TiVO4 in Cmmm
functional: r²SCAN+U
shear elastic modulus: 126 GPa
Young's modulus of elasticity: 324 GPa

Th3Ni3Bi4 in I-43d
functional: HSE06
calculated minimum direct energy gap: 1.17 eV
calculated band-gap energy (incl. SOC): 0.81 eV